{"formula": "Ni₃Si₄", "sg": "#12", "case": "ε_biax = -1.2% in the (010) plane", "xc": "r2SCAN", "longest Ni–X distance (X = first-shell neighbor) [Å]": 2.456, "strain along the (010) plane normal [%]": 1.022}
{"formula": "Hf8Ni4As3P", "sg": "Cm", "case": "+1.5% biaxial strain in the (001) plane", "xc": "r2SCAN", "longest Ni–X distance (X = first-shell neighbor) [Å]": 2.993, "strain along the (001) plane normal [%]": -1.350}
{"formula": "Co4Ni3Cu", "sg": "P2/m", "case": "-1% uniaxial strain along [010]", "xc": "PBEsol", "longest Ni–X distance (X = first-shell neighbor) [Å]": 2.494, "mean ε_trans [%]": 0.273}
{"formula": "Ru₃Ni₂Al₅", "sg": "#10", "case": "ε_biax = +1.5% in the (001) plane", "xc": "r2SCAN", "longest Ni–X distance (X = first-shell neighbor) [Å]": 3.068, "strain along the (001) plane normal [%]": -1.068}
{"formula": "Fe₃Co₂Pt₆Ni", "sg": "#38", "case": "at 3 gigapascals", "xc": "PBEsol", "longest Ni–X distance (X = first-shell neighbor) [Å]": 2.674, "volumetric strain [%]": -1.186}
{"formula": "Sc₂MnNi₃", "sg": "#65", "case": "+1.6% [001] uniaxial strain", "xc": "PBEsol", "longest Ni–X distance (X = first-shell neighbor) [Å]": 3.239, "mean ε_trans [%]": -0.694}
{"formula": "Ca₈Ni₃Pt", "sg": "#6", "case": "-1.6% [001] uniaxial strain", "xc": "r2SCAN", "longest Ni–X distance (X = first-shell neighbor) [Å]": 2.539, "mean ε_trans [%]": 0.364}
{"formula": "NiAl₂", "sg": "#12", "case": "ε_biax = -0.75% in the (100) plane", "xc": "r2SCAN", "longest Ni–X distance (X = first-shell neighbor) [Å]": 2.919, "strain along the (100) plane normal [%]": 0.482}
{"formula": "W2Ru3Ni", "sg": "Cm", "case": "+1.2% biaxial strain in the (100) plane", "xc": "r2SCAN", "longest Ni–X distance (X = first-shell neighbor) [Å]": 2.762, "strain along the (100) plane normal [%]": -1.111}
{"formula": "IrCo₂Ni₈", "sg": "#12", "case": "-3% [010] uniaxial strain", "xc": "PBEsol", "longest Ni–X distance (X = first-shell neighbor) [Å]": 2.597, "mean ε_trans [%]": 1.194}
{"formula": "MnFe₃Pd₃Ni", "sg": "#25", "case": "ε_biax = +1.6% in the (001) plane", "xc": "r2SCAN", "longest Ni–X distance (X = first-shell neighbor) [Å]": 2.767, "strain along the (001) plane normal [%]": -1.124}
{"formula": "MnNi₂", "sg": "#11", "case": "+1.5% [100] uniaxial strain", "xc": "PBEsol", "longest Ni–X distance (X = first-shell neighbor) [Å]": 2.518, "mean ε_trans [%]": -0.407}
{"formula": "Ru₃Ni", "sg": "#25", "case": "ε_biax = -0.75% in the (001) plane", "xc": "r2SCAN", "longest Ni–X distance (X = first-shell neighbor) [Å]": 2.674, "strain along the (001) plane normal [%]": 0.617}
{"formula": "Gd₂NiZn₃", "sg": "#25", "xc": "PBEsol", "longest Ni–X distance (X = first-shell neighbor) [Å]": 2.498}
{"formula": "FeNi₂Te₄", "sg": "#12", "case": "ε_biax = +1% in the (100) plane", "xc": "PBEsol", "longest Ni–X distance (X = first-shell neighbor) [Å]": 2.721, "strain along the (100) plane normal [%]": -0.993}
{"formula": "Ir₈Ni₃", "sg": "#12", "case": "-0.75% [001] uniaxial strain", "xc": "r2SCAN", "longest Ni–X distance (X = first-shell neighbor) [Å]": 2.691, "mean ε_trans [%]": 0.252}
{"formula": "RhCo₃Ni₂", "sg": "#38", "case": "ε_biax = -2.4% in the (001) plane", "xc": "PBEsol", "longest Ni–X distance (X = first-shell neighbor) [Å]": 2.644, "strain along the (001) plane normal [%]": 2.176}
{"formula": "TiNiCu₂", "sg": "#11", "case": "ε_biax = -1% in the (001) plane", "xc": "r2SCAN", "longest Ni–X distance (X = first-shell neighbor) [Å]": 2.785, "strain along the (001) plane normal [%]": 0.874}
{"formula": "CoNiV₄Se₈", "sg": "#2", "case": "at 10 gigapascals", "xc": "r2SCAN", "longest Ni–X distance (X = first-shell neighbor) [Å]": 2.439, "volumetric strain [%]": -8.341}
{"formula": "Pt₂AgNiSi₄", "sg": "#6", "case": "ε_biax = +1.5% in the (001) plane", "xc": "r2SCAN", "longest Ni–X distance (X = first-shell neighbor) [Å]": 2.964, "strain along the (001) plane normal [%]": -1.484}
{"formula": "delta-TaNi₃", "case": "+2% [100] uniaxial strain", "xc": "r2SCAN", "longest Ni–X distance (X = first-shell neighbor) [Å]": 2.652, "mean ε_trans [%]": -0.518}
{"formula": "NiAl3", "sg": "Pmmm", "case": "-1.6% biaxial strain in the (001) plane", "xc": "r2SCAN", "longest Ni–X distance (X = first-shell neighbor) [Å]": 2.789, "strain along the (001) plane normal [%]": 2.444}
{"formula": "NbFeIrNi", "sg": "#47", "case": "ε_biax = -4.5% in the (001) plane", "xc": "PBEsol", "longest Ni–X distance (X = first-shell neighbor) [Å]": 2.653, "strain along the (001) plane normal [%]": 4.281}
{"formula": "Co₂Ni₃Al₃", "sg": "#38", "case": "at 10 gigapascals", "xc": "PBEsol", "longest Ni–X distance (X = first-shell neighbor) [Å]": 2.898, "volumetric strain [%]": -4.623}